Calculated properties

1. Al5CuSe8 (space group No. 216): r2SCAN conduction-band density of states effective mass 0.17 m₀, hole DOS mass 6.50 m₀, closest approach in energy of the next band to the lowest conduction band in the vicinity of the CBM 0.13 eV, electron effective mass in the lightest direction 0.19 m₀, maximum directional electron effective mass 0.19 m₀, splitting between the spin-up and spin-down conduction band minima 0.00 eV
2. BeGeP2 (space group No. 122), face: (1 1 0): a search for surface states (r²SCAN) theoretical portion of the bandgap spanned by surface states 0.44 eV, theoretical extent of occupied surface states into the band gap 0.00 eV, theoretical energy depth to which empty surface states extend into the bandgap 0.44 eV